{"compound": "CsKCl2F2", "space_group": "I4mm", "method": "DD-r2SCANH with spin-orbit coupling", "offset of the lowest direct gap above the band gap computed with DD-r²SCANH [eV]": 0.00}
{"compound": "MgInCl₃", "space_group": "Pm3̄m, No. 221", "method": "HSE06", "computed smallest valence-to-conduction band separation at the same k-point [eV]": 4.35}
{"compound": "SrPb(TeO₃)₂", "space_group": "P1, No. 1", "method": "r2SCAN", "net magnetic moment μ [Bohr magnetons per atom]": 0.0}
{"compound": "NaNb₂O₄Br₃", "space_group": "Cmm2, No. 35", "method": "HSE06", "computed smallest valence-to-conduction band separation at the same k-point [eV]": 1.48}